Compound  Space group  System  Functional  DOS near EF (about ±0.4 eV) [states/eV per atom]
LaPd8Cu4  C2/m  Cd substituting for Pd (12-fold site), 1 in 16  GGA-PBEsol  0.548